Computed values

formula  symmetry  system  functional  remark  result
IrCo4Al5  P4/mmm, #123  -  DFT (PBEsol)  without LO-TO splitting  highest phonon wavenumber at q = 0 (without LO–TO splitting) 430 cm^-1
Ti5Sn2  C2/m, #12  vanadium replacing titanium (site 1 of 3), 1-in-20 replacement  hybrid DFT (HSE06)  doubtful  substitutional energy -1.48 eV